{"compound": "SiO2/Si(001)", "system": "Si atom (bonded to 1 O at 1.63 Å, 1 F at 1.77 Å and 2 Si at 2.32 Å; bonded to the added F; 1.1 Å into the Si from the interface) at a regular Si-Si bond with added F (charge +1; 0.2 Å into the amorphous SiO2 from the interface) in a stack", "method": "HSE06 ΔSCF", "remark": "atoms' shifts narrowly missed their lab check; one small model of the interface; the frozen core made Si's shifts 12% too large in test molecules", "Si 2p core-level shift relative to the same atom in the defect-free structure [eV]": 1.95}
{"compound": "HfO2/SiO2/strained-Si0.75Ge0.25(001) stack (Si in-plane lattice parameter)", "system": "Si atom (bonded to 1 O at 1.65 Å, 2 Si at 2.32 to 2.35 Å and 1 Sb at 2.63 Å; bonded to the added Sb; 0.6 Å into the Si0.75Ge0.25 from the Si0.75Ge0.25/SiO2 interface at the channel's lower face) at a Si dangling bond (backed by two Ge and one Si) with Sb in place of the Si (charge 0; 0.2 Å into the Si0.75Ge0.25 from the Si0.75Ge0.25/SiO2 interface at the channel's lower face) in a stack", "method": "PBEsol ΔSCF on HSE06 geometries", "remark": "atoms' shifts narrowly missed their lab check; one small model of the interface; the alloy is an ordered stand-in; the frozen core made Si's shifts 12% too large in test molecules", "Si 2p CLS vs. the mean BE in the defect-free Si0.75Ge0.25 interior [eV]": 0.82, "Si 2p binding energy shift due to initial-state effects, relative to the line averaged over the Si0.75Ge0.25 interior before the defect is introduced [eV]": 0.52, "ΔEB(Si 2p), final-state component, referred to the average line inside the Si0.75Ge0.25 in the defect-free structure [eV]": 0.30}